Cu₂(SeO₃)₂·H₂O in P2₁/c | r2SCAN shifted to the HSE06 gap | refractive index at 589 nm (at 32° from a): 1.84 | refractive index at 589 nm (along b): 1.89 | refractive index at 589 nm (at 11° from c): 1.98
Rb₂K₂HgBi₂ in R3̄m | r2SCAN+rVV10 shifted to the HSE06 gap | refractive index at 589 nm (across c): 2.56 | refractive index at 589 nm (along c): 5.83
TbErAg₂S₄ in Cmm2 | r2SCAN shifted to the HSE06 gap | refractive index at 589 nm (along a): 2.81 | refractive index at 589 nm (along b): 2.81 | refractive index at 589 nm (along c): 2.73
AgIn₂Te₃At in Cm | r2SCAN shifted to the HSE06 gap with spin–orbit coupling | refractive index at 589 nm (along b): 3.16 | refractive index at 589 nm (at 41° from c): 3.41 | refractive index at 589 nm (at 31° from a): 3.60